First-principles data

crystal  symmetry  functional  mh* (harmonic average over directions) [m_0]
Rb2Na2TiTe4  C222  v2-sregTM  0.939